Simulation summary

Crystal & Space group & Case & Method & Remark & Result \\
\hline
SrVO2 & R-3m & - & GGA-PBEsol & not the ground state & lowest optical phonon at the zone centre (negative if imaginary) 164.3 cm⁻¹ \\
NiPd & R$\bar{3}$m & - & r²SCAN & doubtful: the result may have an error that comes from the set-up or the analysis & lowest optical phonon at the zone centre (negative if imaginary) -74.95 cm⁻¹ \\
MgCdZn$_4$Se$_6$ & Pmm2 & - & r²SCAN & - & lowest optical phonon at the zone centre (negative if imaginary) 36.39 cm⁻¹; mean lattice thermal conductivity at 300 K 7.558 W/(m K); mean lattice thermal conductivity at 300 K with a single isotope of each element 7.854 W/(m K) \\
Ta$_2$Si & P$\bar{3}$m1 & -3% (10$\bar{1}$0) biaxial strain & rVV10 & - & lowest optical phonon at the zone centre (negative if imaginary) 118.5 cm⁻¹ \\
AlPSiS & P3m1 & - & MACE-MPA-0+D3(BJ) (machine-learned potential) & - & lowest optical phonon at the zone centre (negative if imaginary) 85.81 cm⁻¹ \\
MgCdHg$_2$Se$_4$ & I$\bar{4}$2m & uniaxial [100] strain of +0.8% & r²SCAN & - & lowest optical phonon at the zone centre (negative if imaginary) 21.74 cm⁻¹ \\
MgAg$_4$P$_2$ & P4$_2$/mnm & - & GGA-PBEsol & - & lowest optical phonon at the zone centre (negative if imaginary) -65.55 cm⁻¹ \\
Ni$_2$Si$_3$ & P6$_3$/mmc & - & HSE & - & lowest optical phonon at the zone centre (negative if imaginary) 101.4 cm⁻¹ \\
Zn3CdSn8 & Pm-3m & - & HISS & doubtful: differences from other cells or methods may come from unequal k-meshes, smearings or other settings & lowest optical phonon at the zone centre (negative if imaginary) 42.22 cm⁻¹ \\
LaCuSi & P6$_3$/mmc & uniaxial [11$\bar{2}$0] strain of -1.5% & r²SCAN & - & lowest optical phonon at the zone centre (negative if imaginary) 80.65 cm⁻¹ \\
V$_5$Pt & Cmmm & - & GGA-PBEsol & - & lowest optical phonon at the zone centre (negative if imaginary) 155.9 cm⁻¹ \\
Ga2AlBP4 & P3m1 & -1.5% biaxial strain in the (10-10) plane & PET-MAD-S 1.6 (machine-learned potential) & - & lowest optical phonon at the zone centre (negative if imaginary) 75.67 cm⁻¹ \\